First-principles data

Calculations on F_i defect in amorphous In-Zn oxide, cation ratio In:Zn = 1:1 with DD-PBE0 (remark: a learned potential made the glass; not checked against measurements; a lower hop is often missed; one hop doesn't show how mobile it is) yield a standard deviation over sites of the lowest single-hop barrier (charge -1, F moves to another place) of 0.43 eV.
Calculations on O_i defect in amorphous In-Zn oxide, cation ratio In:Zn = 2:1 with HSE06 (remark: a learned potential made the glass; not checked against measurements; it may sooner change its charge at most sites; a lower hop is often missed) yield a standard deviation over sites of the lowest single-hop barrier (charge -2, the spare oxide ion moves on) of 0.34 eV and a standard deviation over sites of the lowest single-hop barrier (charge 0, the O-O bond passes to another pair of O) of 0.30 eV.
Calculations on an O vacancy binding two H atoms in amorphous Ga-Zn-O (Ga:Zn = 1:5) with HISS (remark: a learned potential made the glass; not checked against measurements) yield a standard deviation over sites of the lowest single-hop barrier (charge 0, from two H on metals to H2) of 0.40 eV.
With HSE06 (relaxed in HSE06), we obtain for Cl on O's site in amorphous In-Ga oxide (In:Ga = 1:2) (remark: a learned potential made the glass; not checked against measurements; a lower hop is often missed; one hop doesn't show how mobile it is) a standard deviation over sites of the lowest single-hop barrier (charge +1, Cl moves to another place) of 0.80 eV.
With HISS, we obtain for interstitial H in a non-crystalline In-W-Zn mixed oxide (In:W:Zn = 3:1:2 by moles of metal) (remark: a learned potential made the glass; not checked against measurements; in r2SCAN it would probably ionise first at some sites) a standard deviation over sites of the lowest single-hop barrier (charge -1, H moves among the metals) of 0.39 eV.
With r²SCAN, we obtain for interstitial Cl in amorphous InGaZnO4 of low density (4.75 g/cm³) (remark: a learned potential made the glass; not checked against measurements; a lower hop is often missed; one hop doesn't show how mobile it is) a standard deviation over sites of the lowest single-hop barrier (charge -1, Cl moves to another place) of 0.51 eV.
With DD-PBE0, we obtain for interstitial H in amorphous In-Sn-Zn oxide (In:Sn:Zn = 1:1:1) (remark: a learned potential made the glass; not checked against measurements) a standard deviation over sites of the lowest single-hop barrier (charge +1, the proton moves to another O) of 0.27 eV.
Calculations on interstitial O in amorphous In-Ga oxide (In:Ga = 1:1) with HISS (remark: a learned potential made the glass; not checked against measurements; it may sooner change its charge at some sites; a lower hop is often missed) yield a standard deviation over sites of the lowest single-hop barrier (charge -2, the spare oxide ion moves on) of 0.38 eV.